Computed values

r2SCAN-L gives hexagonal CaCdHP (P63mc) (ε_biax = +2% in the (0001) plane, all other strains zero) a theoretical Eg (direct) of 1.584 eV.
MACE-MPA-0 (machine-learned potential) gives rhombohedral Lu6O12Ta (R-3) an incompressibility of 156 GPa.
DFT-PBEsol gives tetragonal BCFeZr (P4/nmm) (remark: not the ground state) a V/N of 11 Å³/atom.
DFT-PBEsol gives Hf4AlC2As (P-6m2) a V/N of 16 Å³/atom.
HSEsol predicts that cubic AgPd2Zn (Fm-3m) has a V/N of 15 Å³/atom.
r2SCAN+D3(BJ) predicts that C3H20N4O10 (Fmm2) has a maximum distance from O to its first-shell neighbors of 1.289 Å.
DFT-r2SCAN predicts that tetragonal Ge2SeSn2Te3 (I4/mmm) has an a-axis lattice constant of 6.088 Å, a unit-cell edge length c of 12.23 Å, a theoretical density of 6.185 g/cm3 and a nearest-neighbor distance averaged over all atoms of 3.009 Å.
PET-OMat-S (machine-learned potential) gives cubic Al2Ni (Fm-3m) a V/N of 15 Å³/atom.
WC predicts that hexagonal Au3Cr (P63/mmc) (parallel (FM) spin order) has an electronic density of states near the Fermi level (within about 0.4 eV) of 0.641 states/eV per atom, a spin polarization near the Fermi level of 32.44 % and a maximum spin magnetic moment on a single atom of 3.654 μB.
DFT-r2SCAN predicts that orthorhombic BaCuLuS3 (Cmcm) has a ΔHf of -2.0 eV atom⁻¹.
mBEEF gives monoclinic Al7Cu4Ni2Sn (Pm) (remark: doubtful: it includes the strain energy of another functional's geometry) a ΔHf of -0.3 eV atom⁻¹.
EAM (force field) predicts that orthorhombic Co10FeNi (Pmm2) (10 GPa) has a V/N of 11 Å³/atom.
PET-OMat-S (machine-learned potential) gives monoclinic I4PbRb2 (C2/m) a V/N of 48 Å³/atom.
DFT-HSE06 gives Ga6Al2As5Sb3 (R3m) (on the lattice of Ga6Al2P5Sb3) a theoretical Eg (direct) of 0.567 eV.
MEAM (force field) gives Mn3Fe (P63/mmc) a V/N of 12 Å³/atom.
DFT-PBEsol predicts that tetragonal Pd2Ta5 (I4/mmm) has a V/N of 17 Å³/atom.
rSCAN predicts that rhombohedral AuCuSn6 (R-3) has a theoretical energy gap of 0.0 eV.
When NaO3Sb (ilmenite, R-3) is measured, the band gap is 3.6 eV. HSE06@PBE predicts that orthorhombic NaO3Sb (Cmcm) has a theoretical Eg (direct) of 2.519 eV.
MACE-MPA-0 (machine-learned potential) predicts that orthorhombic Al5GdNi2 (Immm) has a ΔHf of -0.6 eV atom⁻¹.
DFT-PBEsol predicts that rhombohedral Cr2CuIO6 (R3) has a V/N of 11 Å³/atom.
DFT-PBEsol predicts that Nb8Re (I4/mmm) has an electronic density of states near the Fermi level (within about 0.2 eV) of 1.091 states/eV per atom, a G_VRH of 38.94 GPa, a Hill-averaged Young's modulus of 109.7 GPa, an elastic stiffness constant C11 of 292.3 GPa, an elastic stiffness constant C12 of 143.3 GPa and an elastic stiffness constant C13 of 159.8 GPa.
r2SCAN+rVV10 predicts that rhombohedral Cu3Pt2 (R-3m) (keeping the Co2Cu3 lattice) has an electronic density of states near the Fermi level (within about 0.2 eV) of 0.330 states/eV per atom.
MACE-MPA-0 (machine-learned potential) gives trigonal AgCl6NaRu (P312) a G_VRH of 4.33 GPa, a Hill-averaged Young's modulus of 11.77 GPa, an elastic stiffness constant C11 of 26.53 GPa, an elastic stiffness constant C12 of 17.59 GPa, an elastic stiffness constant C13 of 6.96 GPa and an elastic stiffness constant C33 of 16.39 GPa.
DFT-PBEsol predicts that orthorhombic Mg2PbSe2Te (Immm) has a harmonic average of the effective mass of holes over crystal directions of 0.135 mₑ.
N12 predicts that tetragonal CuHf5Mn4 (P4/mmm) has a magnetization M of 0.1 μB per atom.
DFT-r2SCAN gives tetragonal Ag8Ni (I4/mmm) a V/N of 17 Å³/atom.
PBE0 gives tetragonal CdSnTe4Zn2 (I-4) a theoretical Eg (direct) of 2.388 eV and a median optical transition energy of 4.700 eV.
DFT-PBEsol gives NaLi2Rh3S6 (R-3) (-0.8% uniaxial strain along [0001]) a theoretical energy gap of 0.9 eV.
DFT-r2SCAN gives rhombohedral La2O6PbSn (R3) a harmonic average of the effective mass of holes over crystal directions of 2.083 mₑ and a median optical transition energy of 7.429 eV.
DFT-r2SCAN predicts that monoclinic C2N4OSc2 (C2/c) has a mean bond length between the Sc site and its 8 nearest neighbours of 2.360 Å.
DFT-r2SCAN gives cubic O8Sr6Ta (Fm-3m) an a-axis lattice constant of 10.20 Å, a theoretical density of 5.227 g/cm3, a nearest-neighbor distance averaged over all atoms of 2.301 Å, a minimum first-shell distance around O of 2.018 Å and a maximum distance from O to its first-shell neighbors of 2.550 Å.
DFT-HSE06 predicts that Rb2PdH6 (Fm-3m) (+0.5% biaxial strain in the (001) plane) (remark: doubtful) has a CBM effective mass of 0.68 mₑ.